First-principles data

La2NbO8Ta (No. 8) was studied in LDA (remark: doubtful: it includes the strain energy of another functional's geometry), where its mixing energy relative to LaTaO4 and LaNbO4 in the Cmc21 structure equals 0.273 meV per atom.